DFT results

Calculations on scandium monosilicide (Cmcm) (0.2 at.% excess Sc) with r2SCAN + dilute-defect thermodynamics (remark: this method missed its lab check on diffusion in compounds; a lower path may exist) yield an apparent c-axis diffusion activation energy at 300 °C, Si antisite–vacancy complex mechanism, formation plus migration of 11.62 eV.

Calculations on AlMe3 adsorbed on Mo(110), with half a layer of O in threefold hollows (2×1) (coverage 0.89 per nm², reacted: split into AlC2H6 (on O) and CH3 (on Mo), 1 Al-C bond opened) with rev-vdW-DF2 (remark: not checked against measurements; counts from the monomer, though the vapour can be largely dimers; other products may be lower) yield an energy change on reactive adsorption of the gas-phase molecule (negative if exothermic) of -2.37 eV.

Calculations on aqueous-phase [Ni(NH2OH)3(H2O)3]2+ (octahedral, triplet, ligand bound by 3 amine N, protonated at O on N ×3; ligand, in any protonation state: hydroxylamine) with B3LYP-D4/C-PCM with 12 explicit outer waters yield an average Ni–N(amine) bond length of 2.102 Å, a mean Ni–O(H2O) bond length of 2.136 Å, a no. of H-bonds donated to outer H₂O of 8 and a nHB accepted from outer-shell waters of 6.

With r2SCAN+rVV10//rev-vdW-DF2, we obtain for (CH3)3CN adlayer on the Si-terminated TaSi2 (10-12) facet (2.04 nm² cell) (remark: not checked against measurements; the surface itself rearranges; a forced packing, past saturation; may be far too high, as forms that rebuild the surface were set aside) a ΔEf per adsorbate at θ = 4.9 nm⁻² (ref. CH4(g), NH3(g), H2(g)) of 3.49 eV.

With r2SCAN on HSE06 geometries, we obtain for a B dopant on a Ge site (B_Ge) in alpha-quartz germanium oxide (P3_121) (charge +1, spin 1, about C1 symmetry, nucleus: Ge with 4 O at 1.73 to 1.81 Å, 3.35 Å from the atom with the most spin) (remark: a lower, rearranged state exists; the isotropic part lacks core polarization) an isotropic ⁷³Ge hyperfine constant of 5.91 MHz and a ⁷³Ge axial hyperfine parameter b (defined by A∥ = a + 2b) of -0.07 MHz.

With r2SCAN+rVV10//rev-vdW-DF2, we obtain for the reaction MoOCl3* → MoCl3* + O* on Si-terminated hexagonal MoSi2(10-11) (remark: this method puts whole depositions too far uphill; the surface itself rearranges) a surface reaction energy ΔE, each adsorbate in its own cell of -0.25 eV.

Calculations on the reaction [C4H9O3P]H* + Ru(EtCp)(dmpd) → [C4H9O3P]Ru(EtCp)* + Hdmpd (Ru(EtCp)(dmpd) = (2,4-dimethylpentadienyl)(ethylcyclopentadienyl)ruthenium) at a full inhibitor layer of butylphosphonic acid (bound by BuPO3H2 + OH* → PC4H10O3* + H2O; 3.4 per nm²) on a-SiO2 (4.1 OH/nm²) (1.45 nm² cell, gas at 10 Pa) with transition-state theory on optB88-vdW//r2SCAN+rVV10 (remark: not checked against measurements; a higher saddle may lie on the way; an unconfirmed saddle; one patch of a glass that a learned potential made; the product can fall back, so it assumes a further step that takes 1 s; the separated products may be too high; the slab has a lower form; with estimated vibrations) yield a log10 of the site-normalised net rate (s⁻¹) at 150 °C, parallel reactions not considered of -7.1, a log10 of the site-normalised net rate (s⁻¹) at 250 °C, parallel reactions not considered of -6.7 and a log10 of the site-normalised net rate (s⁻¹) at 350 °C, parallel reactions not considered of -7.2.

Calculations on Si-terminated fluorite CoSi2(111) roughened by a half-monolayer strip of its own atoms between two straight steps (cut with its top layer 0.77 Å above the next (Co) layer, steps about 13.0 Å apart, 98 Å² surface cell) with PBEsol + Boltzmann transport (remark: the same calculation in r2SCAN missed its lab check on pure metals) yield a drift-momentum loss fraction 1 − p on electron scattering (specular = 0) of 0.586, a (ρ_film − ρ0)·t/2 for a thick film with two identical surfaces, averaged over current directions of 10.89 μΩ cm nm, a per-surface coefficient of the 1/thickness term in thick-film resistivity along [10-1], parallel to the step edges of 6.03 μΩ cm nm and a per-surface coefficient of the 1/thickness term in thick-film resistivity along [1-21], across the steps of 15.77 μΩ cm nm.